Computed values

At the r2SCAN+rVV10 level, BaPdGe<sub>3</sub> (space group I4mm) shows a total magnetic moment per atom of 0.0 Bohr magnetons per atom.